At the r2SCAN+rVV10 level, monoclinic C14H8N2 (P21/c) shows a hole mass along the b-axis of 4.5 m_0, a c-axis hole mass mh,c of 6.2 m_0 and a hole effective mass perpendicular to the bc plane of 7.5 m_0.

At the r2SCAN+rVV10 level, EuHgBr2 (R-3m) shows a hole effective mass in the ab plane of 12 m_0.

According to r2SCAN+U, monoclinic MgNiGe2O6 (P21/c) has a c-axis hole mass mh,c of 2.3 m_0 and a hole mass along the b-axis of 18 m_0.

At the r²SCAN level, Ca2AlVO6 (C2/m) shows a hole mass along the b-axis of 1.1 m_0, a c-axis hole mass mh,c of 1.2 m_0 and a hole effective mass perpendicular to the bc plane of 29 m_0.

At the r2SCAN+rVV10 level, triclinic Mg3(PO4)2·22H2O (P-1) shows a hole eff. mass (2° from a) of 26 m_0.

At the r2SCAN+rVV10 level, monoclinic C3H10Br3NSn (P21) shows a hole mass along the b-axis of 0.46 m_0, a hole effective mass perpendicular to the bc plane of 0.66 m_0 and a c-axis hole mass mh,c of 1.1 m_0.

At the r2SCAN+rVV10 level, triclinic C14H8Cl2N2O (P-1) shows a hole effective mass along a of 1.2 m_0 and a hole mass mh at 22° off the b-axis of 34 m_0.

At the r2SCAN+U level, monoclinic Li2AlCrO4 (P2/m) shows a hole mass along the b-axis of 2.0 m_0, a m*h (3° off [101]) of 4.7 m_0 and a m*h (3° off [10−1]) of 29 m_0.